alpha-quartz SiO2 (P3221), F on O's site next to a vacancy of Si, charge -3, atom: F with 1 Si at 1.58 Å, part of the defect; r2SCAN ΔSCF (remark: such values missed their lab check, which had only other elements); final-state (screening) part of the F 1s shift (relative to F on O's site at charge +1): 0.19 eV